Calculations on an Os substitutional on Hf in monoclinic HfO2 (overall spin moment 1 μB when the defect charge is -3, 0 μB when it is -4, metastable arrangement when it is -3) with HSE06 + one-dimensional multiphonon theory (remark: one charge is never the lowest (negative U); the repulsion is overstated; such values missed their lab check badly, and real capture can be far faster) yield a direct multiphonon electron capture cross-section at room temperature, charge state -3 of 6e-21 cm², a direct multiphonon electron capture cross-section at 150 K, charge state -3 of 1e-22 cm², a direct multiphonon electron capture cross-section at 450 K, charge state -3 of 4.5e-20 cm², an electron capture coefficient Cn at room temperature by direct multiphonon capture, initial charge state -3 of 5.6e-14 cm³/s and an Eσ for electron capture near 300 K, initial charge state q = -3 of 0.14 eV. Calculations on interstitial C in beta-N4Si3 [P6_3/m, hexagonal] (overall spin moment 1 μB when the defect charge is +3, 0 μB when it is +2, metastable arrangement when it is +2) with HISS + one-dimensional multiphonon theory with HSE06 coupling (remark: the repulsion is overstated; such values missed their lab check badly, and real capture can be far faster) yield a direct non-radiative multiphonon capture cross-section for holes at room temperature, defect initially in charge state +2 of 3.2e-24 cm². With r²SCAN + one-dimensional multiphonon theory with HSE06 coupling, we obtain for a Si vacancy defect in alpha-quartz O2Si (overall spin moment 0 μB when the defect charge is 0, 1 μB when it is -1, metastable arrangement when it is -1) (remark: a lower electronic state was found; one charge is never the lowest (negative U); one vibration describes it poorly; from an extrapolated curve; such values missed their lab check badly, and real capture can be far faster) a direct multiphonon electron capture cross-section at room temperature, charge state 0 of 1.1e-14 cm². With DD-r²SCAN + one-dimensional multiphonon theory with HSE06 coupling, we obtain for the H-vacancy pair (H(i)–Vac(O)) in monoclinic Ga2O3 (O site, CN = 4 (Ga), d_avg = 2.01 Å, M = 0 μB (q = +3), 1 μB (q = +2), metastable at q = +2) (remark: one charge is never the lowest (negative U); the pair isn't bound at some charges; from an extrapolated curve; near or past the s-wave limit, so it only shows fast capture; such values missed their lab check badly, and real capture can be far faster) a direct multiphonon electron capture cross-section at room temperature, charge state +3 of 1.3e-11 cm². With DD-r²SCAN + one-dimensional multiphonon theory with HSE06 coupling, we obtain for a Ca substitutional on Ga in alpha-GaN (net magnetization 1 μB (q = 0), 0 μB (q = -1)) (remark: from an extrapolated curve; near or past the s-wave limit, so it only shows fast capture; such values missed their lab check badly, and real capture can be far faster) a direct non-radiative multiphonon capture cross-section for holes at room temperature, defect initially in charge state -1 of 2.6e-13 cm². With r²SCAN + one-dimensional multiphonon theory with HSE06 coupling, we obtain for a C self-interstitial in 4H-CSi [P6_3mc, hexagonal] (overall spin moment 2 μB when the defect charge is 0, 1 μB when it is -1, metastable arrangement when it is -1) (remark: the spin is unsure; such values missed their lab check badly, and real capture can be far faster) a direct multiphonon electron capture cross-section at room temperature, charge state 0 of 1.3e-15 cm². With DD-r²SCAN + one-dimensional multiphonon theory with HSE06 coupling, we obtain for substitutional Y in diamond cubic Si (net magnetization 1 μB (q = 0), 0 μB (q = -1)) (remark: from an extrapolated curve; such values missed their lab check badly, and real capture can be far faster) a direct multiphonon electron capture cross-section at room temperature, charge state 0 of 2.2e-21 cm². With HSE06 + one-dimensional multiphonon theory, we obtain for Os on Ge's site in diamond-cubic Ge [Fd-3m] (net spin 0 μB at charge 0 and 1 μB at charge -1) (remark: from an extrapolated curve; such values missed their lab check badly, and real capture can be far faster) a direct multiphonon electron capture cross-section at room temperature, charge state 0 of 2.3e-15 cm², a direct multiphonon electron capture cross-section at 150 K, charge state 0 of 2.1e-15 cm², a direct multiphonon electron capture cross-section at 450 K, charge state 0 of 2e-15 cm², an electron capture coefficient Cn at room temperature by direct multiphonon capture, initial charge state 0 of 5.8e-08 cm³/s and an Eσ for electron capture near 300 K, initial charge state q = 0 of 0.00 eV.